DFT results

At the a mean-field microkinetic model on r²SCAN+rVV10//rev-vdW-DF2 (worse than guessing on published processes) level, thermal ALD of Ir on Ir(211) from Ir(acac)(CO)2, then Si2H6 (doses: 10 Pa for 2 s then 100 Pa for 10 s, with 5 s purges, acac: acetylacetonate) (remark: this model missed its lab check; every site acts as a step edge in the model; the precursor already loosens a ligand as it lands; the model has no sink for the precursor's carbon, so any that stays limits growth; no growth of Ir, with solid SiC favoured; that may be false, as this functional puts deposition too far uphill; not yet steady) shows a net GPC (Ir, 100 °C) of 0.0091 atoms/nm² and a net GPC (Ir, 300 °C) of 0.00 atoms/nm². According to a mean-field microkinetic model on rev-vdW-DF2 (worse than guessing on published processes), thermal ALD of IrSi on Si-terminated IrSi(011) (axes b < a < c) from Ir(Me-amd)(CO)2, then SiCl4, then H2 (doses: 10 Pa for 2 s then 100 Pa for 10 s then 100 Pa for 10 s, with 5 s purges, Me-amd: N,N'-dimethylacetamidinate) (remark: this model missed its lab check; growth from the precursor alone may be false; the precursor already loosens a ligand as it lands; the model has no sink for the precursor's carbon, so any that stays limits growth; unlimited, CVD-like growth from an endless supply of gas, off the film's composition, with solid C favoured; not yet steady) has a net GPC (Ir, 200 °C) of 0.17 atoms/nm² and a net GPC (Si, 200 °C) of 0.0054 atoms/nm².